First-principles data

hexagonal Ni₄CdCs₅F₁₅ (P6₃/mmc) | r2SCAN+U | highest mode slope: 15.3 cm-1/GPa | highest mode Gruneisen parameter: 1.52 | least Gruneisen parameter of modes from 50 cm-1: 0.1 | bulk modulus: 48 GPa